Simulation summary

| Compound | Symmetry | System | Method | Electron affinity [eV] |
|---|---|---|---|---|
| orthorhombic LiO(001) surface | Pnma | film 12.3 angstroms in thickness | DFT-PBEsol | 2.36 |